Simulation summary

Task: estimate the PBEsol result for NbNi<sub>2</sub> (space group C2/m, No. 12).
Answer: density 9.218 g/cm³, mean distance to the nearest neighbour 2.558 Å and mean distance from Ni to its 12 nearest neighbours 2.613 Å

Q: What does HSE06 give for NaKAuAs (space group Ama2, No. 40)?
A: The density is 5.148 g/cm³, the mean distance to the nearest neighbour is 2.839 Å, the lattice constant a is 6.148 Å, the lattice constant b is 7.386 Å, the lattice constant c is 9.489 Å and the mean distance from the Na site to its 15 nearest neighbours is 3.596 Å.

Q: What does PBEsol give for AlHfPd<sub>2</sub> (space group P4/mmm, No. 123)?
A: The density is 11.11 g/cm³, the mean distance to the nearest neighbour is 2.677 Å, the lattice constant a is 2.981 Å, the lattice constant c is 7.037 Å and the mean distance from the Al site to its 8 nearest neighbours is 2.602 Å.

Q: What does r2SCAN give for SrCaI<sub>4</sub> (space group Cmmm, No. 65)?
A: The density is 3.827 g/cm³, the mean distance to the nearest neighbour is 3.171 Å, the lattice constant a is 10.72 Å, the lattice constant b is 10.73 Å, the lattice constant c is 4.791 Å and the mean distance from the I site to its 3 nearest neighbours is 3.216 Å.